At the PW6B95-D3(BJ)//ωB97X-D3(BJ) level, the gas-phase abstraction AlF3 + SiH3 → AlF2 + SiH3F shows a ΔH_rxn at 298 K of 12.3 kJ/mol.
At the optB88-vdW//PBE0-D3(BJ) level, the gas-phase reaction Al(N(CH3)2)2(EtCp) → Al(cyclo[C(CHCH3)CHCHCHCH])(N(CH3)2) + HN(CH3)2 (remark: not checked against measurements) shows an enthalpy of reaction at 298 K of 213.5 kJ/mol.